First-principles data

* Ru5Nb3MoTi (space group Pm), uniaxial strain ∥ [100]: +1%: GGA-PBE maximum distance from Mo to its first-shell neighbors 2.673 Å, mean transverse strain ε_trans -0.338 %
* ordered W0.5Mo0.5 (space group Ama2), (010) in-plane biaxial strain of +2.4%: GGA-PBEsol maximum distance from Mo to its first-shell neighbors 3.144 Å, ε_⊥ (normal to the (010) plane) -2.174 %
* W2MoSi6 (space group C222): GGA-PBE maximum distance from Mo to its first-shell neighbors 2.696 Å
* ordered W0.25Mo0.75O3 (space group Pm), (001) in-plane biaxial strain of +1.5%: rev-vdW-DF2 maximum distance from Mo to its first-shell neighbors 2.190 Å, ε_⊥ (normal to the (001) plane) -2.275 %
* W3MoSe8 (space group Pmm2), +1% biaxial strain in the (010) plane: PBE+D3(BJ) maximum distance from Mo to its first-shell neighbors 2.538 Å, ε_⊥ (normal to the (010) plane) -0.384 %
* ordered W0.5Mo0.5O3 (space group Pm), uniaxial strain ∥ [010]: -2.4%: rVV10 maximum distance from Mo to its first-shell neighbors 2.162 Å, mean transverse strain ε_trans 1.296 %
* ordered W0.5Mo0.5N (space group Pmm2), uniaxial strain ∥ [100]: +1.5%: r²SCAN maximum distance from Mo to its first-shell neighbors 2.226 Å, mean transverse strain ε_trans -0.356 %
* WMo2Si6 (space group C222), -1.5% uniaxial strain along [010]: GGA-PBEsol maximum distance from Mo to its first-shell neighbors 2.660 Å, mean transverse strain ε_trans 0.284 %
* SnMo3S8 (space group Pmm2), (010) in-plane biaxial strain of -1.2%: PBE+D3(BJ) maximum distance from Mo to its first-shell neighbors 2.440 Å, ε_⊥ (normal to the (010) plane) 0.601 %
* ordered MoS1.5Se0.5 (space group Pmn21): PBE+D3(BJ) maximum distance from Mo to its first-shell neighbors 2.522 Å
* Mo4Ta3Ti (space group Cmm2), (010) in-plane biaxial strain of +0.5%: r²SCAN maximum distance from Mo to its first-shell neighbors 3.235 Å, ε_⊥ (normal to the (010) plane) -0.613 %
* ReMo3S5Se3 (space group Cm), (100) in-plane biaxial strain of -1.2%: PBE+D3(BJ) maximum distance from Mo to its first-shell neighbors 2.563 Å, ε_⊥ (normal to the (100) plane) 0.535 %
* ordered Ta0.5Nb0.5MoAl6 (space group Pmmm), uniaxial strain ∥ [100]: -1.2%: r²SCAN maximum distance from Mo to its first-shell neighbors 2.889 Å, mean transverse strain ε_trans 0.406 %
* ordered W0.875Mo0.125 (space group C2/m), (001) in-plane biaxial strain of +1.5%: GGA-PBE maximum distance from Mo to its first-shell neighbors 2.797 Å, ε_⊥ (normal to the (001) plane) -1.200 %